DFT results

Q: What does PET-OMAD-S (machine-learned potential) give for Sr3PbTe4 (space group P4/mmm) (remark: without LO-TO splitting)?
A: The highest phonon wavenumber at q = 0 (without LO–TO splitting) is 131 cm⁻¹.

Q: What does HISS give for a Ga₂MnO₄(010) slab (space group C2/m, no. 12) (film 7.5 angstroms in thickness) (remark: not the ground state; doubtful: it includes the strain energy of another functional's geometry)?
A: The E_surf is 1.3 J/m².

Task: estimate the TM result for Si₄As₃NO₂ (space group P1, no. 1).
Answer: threshold energy for strong absorption (10 per micrometer) 2.554 eV, reflectivity at 589 nm 28.96 %, optical constant n at 589 nm 3.318, k (589 nm) 0.191, optical constant n at 193 nm 1.818 and k (193 nm) 1.896

Task: estimate the DFT-r2SCAN result for a Pd₂Si(110) slab (space group Fm3̄m, no. 225) (film 12.0 angstroms in thickness).
Answer: work function 4.8 eV
In the lab, Pd2Si (P-62m) shows a work function of 5.1 eV.

Task: estimate the HSEsol result for a (110) film of MoPtPd (about 11 Å thick (on the ordered crystal's own axes), with Ag for the outermost Pd).
Answer: N(E) within ~0.2 eV of EF 0.451 states/eV per atom

Q: What does vdW-DF3-opt1 give for AgCuLi₂Sr₂O₄ (space group C2, no. 5) (remark: doubtful: it includes the strain energy of another functional's geometry)?
A: The excess enthalpy over a mechanical mixture of P4̄m2 SrLiCuO₂ and P4̄m2 SrLiAgO₂ is -14.58 meV/atom.

Task: estimate the DFT-r2SCAN result for a neutral strontium vacancy (V_Sr) in SrSi₂ (space group R3̄m, no. 166) (24-atom host supercell, Si-rich regime).
Answer: ΔEf 1.5 eV

Task: estimate the WC result for CoRu₂Mo (space group P6̄m2, no. 187).
Answer: N(E) within ~0.2 eV of EF 1.124 states/eV per atom, mean Fermi velocity ⟨vF⟩ 3.648 10⁵ m/s, spin polarisation near the Fermi level -0.22 % and maximum site-projected spin moment 1.368 μB